{"formula": "CrZnCa2N4", "sg": "Pmn21", "xc": "r2SCAN", "volume [Å³ per atom]": 13.2}
{"formula": "Zn4YBa3", "sg": "P4/mmm", "xc": "r2SCAN", "permittivity at 633 nm (ε1)": -6.1, "permittivity at 633 nm (ε2)": 12}
{"formula": "PuGaPbO5", "sg": "C2/c", "xc": "HSE06", "calculated band gap [eV]": 2.28}
{"formula": "UCaRbI6", "sg": "P-31c", "xc": "r²SCAN+U", "band centre from the valence band top (filled shells, I 5p) [eV]": -2.39}
{"formula": "HfLiNaF6", "sg": "P-31c", "xc": "r2SCAN", "quadrupole coupling size (Li) [MHz]": 0.057, "highest NQR line (Li) [MHz]": 0.028, "field gradient Vzz (Hf) [×10²¹ V/m²]": 12.7, "field gradient's asymmetry (Hf)": 0.00, "quadrupole coupling size (Hf) [MHz]": 1035, "highest NQR line (Hf) [MHz]": 222}
{"formula": "Mo8P5", "sg": "Pm", "xc": "r2SCAN", "permittivity at 633 nm (ε1)": 4.1, "permittivity at 633 nm (ε2)": 25}
{"formula": "Rh5TiMg4", "sg": "P4/mmm", "xc": "r2SCAN", "volume [Å³ per atom]": 14.7}
{"formula": "1T-ZrSe2", "sg": "P-3m1", "xc": "r²SCAN+rVV10", "bulk modulus [GPa]": 34}